Simulation summary

r²SCAN gives rhombohedral LaOF in R-3m a ρ_calc of 6.04 g/cm^3, an E_hull (compound itself excluded from the hull) of -58 meV per atom and a cohesive energy per atom of 6.71 eV/atom. Measurements on LaOF (phase not stated) find a density of 6.02 g/cm³.
r²SCAN gives SrMg2Mo3O12(11-26) surface in R-3c, no. 167 a surface energy σ of 0.51 J/m2.